Simulation summary

Calculations on a near-interface S vacancy complexed with 2 H atoms at a-SiO2/monolayer MoS2 (within 1L MoS2, 1.5 Å away from interface no. 1) with HISS (remark: one site in one model; a nearby site is lower; a lower state of another sort isn't counted; includes a wider rearrangement of the stack; not checked against measurements) yield a passivation energy gain relative to 2 free H atoms (positive = bound), for charge -2 both with and without the added atoms of 4.35 eV and a binding energy (positive if bound) relative to 2 free H atoms (Fermi level at the CBM of monolayer MoS2) of 4.77 eV.

With HISS, we obtain for V_O + 2 H near the a-Al2O3/a-SiO2 interface (1.7 Å into the a-SiO2 from interface 1) (remark: one site in one model; not checked against measurements) a passivation energy gain relative to 2 free H atoms (positive = bound), for charge +2 both with and without the added atoms of 5.98 eV, a passivation energy gain relative to 2 free H atoms (positive = bound), for charge +1 both with and without the added atoms of 3.29 eV, a passivation energy gain relative to 2 free H atoms (positive = bound), for charge 0 both with and without the added atoms of 3.93 eV, an energy released on binding 2 free H atoms, for EF at mid-gap of amorphous Al2O3 of 5.98 eV and a total detachment energy of 2 H to free atoms, Fermi level at the conduction band edge of amorphous Al2O3 of 3.93 eV.